DFT results

formula  space group  system  theory  remark  smallest eigenvalue of the on-site force-constant matrix of Ag [eV/Å²]  on-site force constant of Ag along the intermediate principal axis [eV/Å²]  on-site force constant of Ag along the stiffest direction [eV/Å²]
wurtzite ZnO  P6_3mc  Ag_{Zn}, defect charge of -1  PBEsol  rough, as an atom is too loosely held to be harmonic  3.4  3.4  5.2